Formula; Symmetry; System; Method; Remark; Energy of substitution [eV]
Ti2Mo2CN3; P3m1; Sn substituting for Ti (next to 3 C and 3 N), 1 in 8; r2SCAN; doubtful: the cells may differ in a second way, such as a distortion that only some of them made, so their differences needn't come from the stated change; 5.71